Within ωB97M-V//r²SCAN+rVV10, MeSH adsorbed on amorphous SiO2 with 4.1 F per nm² (intact molecule, surface coverage 0.69 nm^-2) (remark: not checked against measurements; one small patch, and a learned potential made the glass; the surface is metastable, as it has a lower form) is found to have an E<sub>slab</sub>+ads − E<sub>slab</sub> − E<sub>ads</sub>,free of -0.40 eV.